First-principles data

Ca2Au2O7 in Fd-3m
functional: r²SCAN
average volume per atom: 12.4 Å³ per atom

PbHg2Sc3Hf3N5 in P3m1
functional: GGA-PBEsol
average volume per atom: 14.8 Å³ per atom

Ni<sub>2</sub>Mo<sub>3</sub>O<sub>11</sub> in P-1, triclinic
functional: r²SCANh
average volume per atom: 12.2 Å³ per atom

Pb<sub>12</sub>Ti<sub>11</sub>TcO<sub>35</sub>Cl in P4mm, tetragonal
functional: r²SCAN
average volume per atom: 13.9 Å³ per atom

Mg<sub>4</sub>Ti<sub>3</sub>N<sub>6</sub> in R3, rhombohedral
functional: r²SCAN
average volume per atom: 10.6 Å³ per atom

Sr<sub>9</sub>Bi<sub>2</sub>Te<sub>6</sub> in P-31m, trigonal
functional: r²SCAN+rVV10
average volume per atom: 40.5 Å³ per atom

SrCa<sub>3</sub>SiTe<sub>2</sub> in C2, monoclinic
functional: r²SCAN+rVV10
average volume per atom: 30.1 Å³ per atom

Ti4Ta2InC4Sb2 in P3m1, no spin
functional: r²SCAN
average volume per atom: 14.5 Å³ per atom

CoIr<sub>7</sub>Au in P-3m1, trigonal
functional: r²SCAN
average volume per atom: 14.3 Å³ per atom

Cu3Ge2Nb2O12 in Pn-3
functional: r²SCAN+U
average volume per atom: 10.4 Å³ per atom

In<sub>4</sub>SbAs<sub>3</sub> in Pmn2<sub>1</sub>, orthorhombic
functional: r²SCAN+rVV10
average volume per atom: 29.6 Å³ per atom

ZnIn<sub>2</sub>GeN<sub>4</sub> in I-42m, tetragonal
functional: r²SCAN+rVV10
average volume per atom: 13.3 Å³ per atom